Calculated properties

According to AM05, Pd3Si2 in P-6m2 has a lowest zone-centre optic mode frequency (negative when imaginary) of -67.12 cm⁻¹.

According to DFT (r2SCAN), Ru2BaSrO6 in Fm-3m (P = 4 GPa) has an electronic density of states near the Fermi level (within about 0.2 eV) of 0.270 states/eV per atom, a spin polarization near E_F of -57.90 % and a max. atomic spin moment m_s of 1.445 Bohr magnetons.